First-principles data

HSE06 run on monoclinic Cs2PbSnGeTe4 [Cm, No. 8] finished: mixing energy relative to Cs2PbSn2Te4 and Cs2PbGe2Te4 in the C2/m structure = -3.365 meV atom⁻¹